1. amorphous indium-zinc oxide (5:1 In:Zn), O atom (bonded to 4 In; 2.96 Å from the defect) at interstitial H (charge -1; as H on metal; nearest metals In at 1.8 Å, In at 2.6 Å, In at 2.7 Å, In at 3.0 Å and In at 3.1 Å): LAK on r²SCAN geometries (remark: such values missed their lab check; a learned potential made the glass; usually not the lowest form at this charge) quadrupole coupling C_Q of ¹⁷O -1.73 MHz
2. amorphous InGaZnO₄ with a low mass density of 5.53 g cm⁻³, O atom (bonded to 1 In and 2 Ga at 1.83 to 2.11 Å), no defects, quench #5: DFT (r2SCAN) (remark: such values missed their lab check; a learned potential made the glass) quadrupole coupling C_Q of ¹⁷O 5.74 MHz, field-gradient asymmetry η 0.29
3. complexation reaction [Ru(C₂H₇NO)(H₂O)₄]³⁺ + C₂H₇NO = [Ru(C₂H₇NO)₂(H₂O)₂]³⁺ + 2 H₂O in water, ligand, in any protonation state: ethanolamine: PBE0-D3(BJ)/SMD//B3LYP-D4 with 12 explicit outer waters (remark: the same calculation in ωB97M-V/SMD missed its lab check; the method's mean absolute error on like measurements is 2.2 log units; a structure keeps a stray imaginary mode) log10 of the binding constant at 25 °C 9.2
4. amorphous SiO₂ with 4.1 OH/nm², tetrakis(dimethylamido)molybdenum adsorbed, A = 1.45 nm² per cell: transition-state theory on rev-vdW-DF2//r²SCAN+rVV10 (remark: not checked against measurements; one patch of a glass that a learned potential made; the slab has a lower form) Arrhenius activation energy of molecular desorption (250 °C) 1.20 eV, log10 of the rate constant of molecular desorption in s⁻¹ (150 °C) 5.4, log10 of the rate constant of molecular desorption in s⁻¹ (250 °C) 8.1, log10 of the rate constant of molecular desorption in s⁻¹ (350 °C) 10.0, log10 of the rate constant of molecular desorption in s⁻¹ (450 °C) 11.3
5. layered hexagonal (held flat) ZnO with uncompensated vacancies on 6.25% of the O sites, stress-free, Zn48O45 cell: DFT (PBEsol) (remark: not checked against measurements) energy relative to the wurtzite phase 131.6 meV per formula unit
6. splitting of chemisorbed SiFI into adsorbed SiF and an iodine adatom on Si-terminated CoSi₂(111): harmonic transition-state theory on rev-vdW-DF2 (remark: this method missed its lab check on barriers) log10 of the forward rate constant in s⁻¹ (200 °C) 9.4, log10 of the forward rate constant in s⁻¹ (300 °C) 10.1, log10 of the forward rate constant in s⁻¹ (400 °C) 10.5, log10 of the backward rate constant in s⁻¹ (300 °C, per site at unit coverages) 6.9
7. NiCl₂(10-14), reaction Ni* + 2 Cl* + HCOOH(g) → Ni vacancy + NiCl(HCOO)(g) + HCl(g) at a top Ni atom (originally bonded to 5 Cl), surface area of 1.44 nm² per cell: ωB97M-V//r²SCAN+rVV10 (remark: r2SCAN+rVV10 missed its lab check on which materials etch) overall reaction energy per atom removed 3.65 eV
8. gas-phase reaction Al(CH3CH(CH2)CH3)2(acac) → AlH(CH3CH(CH2)CH3)(acac) + CH3C(CH2)CH3, acac: acetylacetonate: ωB97M(2)//PBE0-D3(BJ) (remark: the same calculation in ωB97M-V missed its lab check) reaction enthalpy at 298 K 106.9 kJ/mol